Formula & System & Functional & Remark & Shortest bond from adsorbate F to surface Si [Å] & Shortest bond from adsorbate F to surface Ir [Å] & Longest Ir-F bond length within the adsorbate [Å] \\
\hline
IrF$_6$ adsorbed on Ir(211) with an Si precoverage of 3.7 nm⁻² & supercell area of 1.09 nm² & rev-vdW-DF2 & it may split as it lands & 1.65 & 2.08 & 2.30 \\